| Compound | Space group | Case | Method | Result |
|---|---|---|---|---|
| ordered Cd$_{0.25}$Zn$_{0.75}$S | Amm2, no. 38 | - | SevenNet-l3i5 (machine-learned potential) | frequency of the highest optical mode at Γ in the computed cell 314.7 cm⁻¹ |
| AlTe | - | sheet | SCAN | E$_{vac}$ − E$_{VBM}$ 5.00 eV |
| Ba1 Te3 Ti1 | P6$_{3}$/mmc, no. 194 | - | r²SCAN | density of states within about 0.4 eV of the Fermi energy 0.385 states/eV per atom |
| Au1 Cd1 P3 | C2/m, no. 12 | - | revPBE | density of states within about 0.4 eV of the Fermi energy 0.239 states/eV per atom |